Simulation summary

At the r2SCAN meta-GGA level, BaAgRu2O8 (No. 12) shows a net magnetization of 0.2 Bohr magnetons per atom.
At the r²SCAN+U level, KCd2MoF8 (No. 10) shows a net magnetization of 0.2 Bohr magnetons per atom.
At the r²SCAN+rVV10 level, K3Ce2ZrS6 (C2/m) shows a net magnetization of 0.0 Bohr magnetons per atom.
According to r2SCAN meta-GGA, La7Pt2Ag2 (No. 44) has a net magnetization of 0.0 Bohr magnetons per atom.